First-principles data

According to HSE06, the (0001) Rh3V surface (space group P63/mmc, #194) (slab thickness = 8.5 Å) has a density of states within about 0.2 eV of the Fermi level of 0.875 states/eV per atom.

According to r²SCAN, the Pd_Ni defect (next to 1 Co and 11 Ni) in Ni8Co (space group I4/mmm, #139) (1 in every 24 substituted) has a density of states within about 0.4 eV of the Fermi level of 1.078 states/eV per atom, a spin polarisation near the Fermi level of -74.35 %, a net spin moment of the cell of 23.57 μB and a largest spin moment on one atom of 2.092 μB.